polar orthorhombic (Pca21) ZrO2 with Ge on 6.25% of the cation sites and Ti on 6.25% of the cation sites (stress-free, one quasi-random Zr28Ge2Ti2O64 cell, uniform polarization reversal with the polar and spacer layers swapping roles) was studied in HSE06 on r²SCAN+rVV10 geometries (remark: not checked against measurements; the polar phase is strongly distorted), where its barrier height for polarization switching equals 5.6 meV per formula unit.
The reaction O-AlMeCl* + H2O → O-AlCl(OH)* + CH4 (co-reactant's ligand exchange; following O-H* + AlMe2Cl → O-AlMeCl* + CH4; the grafted Al is bonded to two O and one OH of the surface) on hydroxylated monoclinic ZrO2(001), with 7.5 bridging OH per nm² (1.07 nm² cell) was studied in RPBE//r²SCAN+rVV10 (remark: not checked against measurements), where its adsorption energy E_ads of the reactant (negative = exothermic) equals -0.32 eV, its final-state energy with the by-product desorbed, referenced to the isolated reactants equals -1.50 eV, its overall reaction energy at the most favourable site found (isolated reactants → isolated products) equals -1.89 eV, its ΔE_rxn from separated reactants to products still adsorbed on the surface equals -1.34 eV and its E_des of the gas-phase product equals -0.16 eV.
Within r²SCAN+rVV10, a surface Pt atom (bonded to 9 Pt, and to N of the adsorbate; 0.2 Å above the adsorbate-free surface's top heavy atom; one of 2 alike) beside intact adsorbed Hf(NMe2)4 on bare Pt(111) (coverage 0.94 per nm²) is found to have a lower end of the Pt–Pt bond-length range of 2.79 Å, a length of the longest platinum–platinum bond of 2.91 Å and a length of the Pt-N bond to the adsorbed species of 2.09 Å.
Interstitial Ir in Ni2Si in Pnma was studied in optB86b-vdW on r²SCAN geometries (remark: not checked against measurements; the whole cell distorts, so it may depend on the cell's size; it pushes an atom of Ni off its site), where its E_sol(Ir) vs. bulk Ir equals 2.89 eV.
Within r²SCAN+rVV10, an S-vacancy–F complex near the interface of h-BN on a single MoS₂ layer (1.5 Å into the monolayer MoS2 from interface 1) (remark: one site in one model; the defect moves or rebonds away from this site; includes a wider rearrangement of the stack; not checked against measurements) is found to have a binding energy (positive if bound) relative to interstitial F 0.2 Å into the monolayer MoS2 (Fermi level at the VBM of monolayer MoS2) of 3.71 eV and a binding energy (positive if bound) relative to interstitial F 0.2 Å into the monolayer MoS2 (Fermi level at mid-gap of monolayer MoS2) of 2.9 eV.
Ir(1,5-cyclooctadiene)* + O* → Ir(cyclo[CH₂CH₂CHCHCH₂CHCHCH])* + OH* on the Ir(100) surface (cod: 1,5-cyclooctadiene) was studied in optB88-vdW//rev-vdW-DF2 (remark: this method puts whole depositions too far uphill), where its ΔE of reaction with adsorbates at infinite separation equals -0.04 eV.
Within DFT (r2SCAN), an O atom (bonded to 3 Ga; 3.37 Å from the defect) at an O vacancy (charge 0; the missing O was bonded to 3 Ga; nearest metals Ga at 1.4 Å, Ga at 1.6 Å, Ga at 2.6 Å, Ga at 3.3 Å and Ga at 3.3 Å) in amorphous Ga-Zn oxide (Ga:Zn = 5:1) (remark: not checked against measurements; a learned potential made the glass; includes a lasting rearrangement of the glass; with the core hole its sign may differ) is found to have an initial-state contribution to the O 1s binding energy shift from the average over O atoms in the defect-free film of 0.60 eV and a defect-induced initial-state shift in the O 1s binding energy of the same atom of -0.20 eV.
A Zn atom (bonded to 5 O; 3.31 Å from the defect) at an O vacancy (charge +2; the missing O was bonded to 1 In, 1 Ga and 1 Zn; nearest metals Ga at 1.8 Å, Zn at 2.1 Å, In at 2.4 Å, Zn at 3.3 Å and In at 3.4 Å) in non-crystalline In–Ga–Zn oxide with [In]:[Ga]:[Zn] = 5:1:3 was studied in LAK on r²SCAN geometries (remark: such values missed their lab check; a learned potential made the glass; the sign means little, as η is near 1), where its nuclear quadrupole coupling constant C_Q of ⁶⁷Zn equals -23.3 MHz.
Within DFT (r2SCAN), an O atom (bonded to 1 Si at 1.66 Å and 3 Al at 1.96 to 2.05 Å; bonded to the added Si; 3.2 Å into the amorphous Al2O3 from the electrode's outer plane) at Si on Al's site (3.1 Å into the amorphous Al2O3 from the electrode's outer plane) in a stack of amorphous Al₂O₃ film with W(110) top and bottom electrodes and 6.2 × 10¹⁴ cm⁻² of extra oxygen (remark: one small model of the interface; the stack has a lower, rebuilt form; includes a wider rearrangement of the stack) is found to have a topological (Bader) charge of O in the ground state of -1.75 e and a number of electrons gained by the core-ionized atom in bands within ~1 eV of E_F of 0.00.
Within CCSD(T) with measured sublimation enthalpies, MoOCl₄(g) + 2 HCOOH(g) = Mo(s) + 2 CO₂(g) + (1/2) O₂(g) + 4 HCl(g) is found to have a reaction enthalpy at 298 K of 1.36 eV.
Interstitial Li in tetragonal dimolybdenum nitride (Mo₂N) in I4₁/amd was studied in DFT (r2SCAN), where its QTAIM atomic charge q(Li) equals 0.79 e, its magnetic moment on the Li atom equals 0 μB, its relaxation volume equals 10.2 Å^3, its nearest Li–N separation equals 1.98 Å and its nearest Li–Mo separation equals 2.12 Å.
an extra Ar atom in amorphous Ru50Ta50 (in one cell, at the highest saddle of the easiest endless path, with nearby atoms Ru 2.32, Ta 2.34, Ru 2.39, Ta 2.70 Å away, without zero-point energy) was studied in PBEsol on rescaled r²SCAN geometries (remark: not checked against measurements; a most stable site has a host atom moved to another place, and a lower one may have been missed; for H in metallic glasses such barriers are mostly above the measured ones; a learned potential made the glass), where its diffusivity activation energy (E_a) equals 2.45 eV.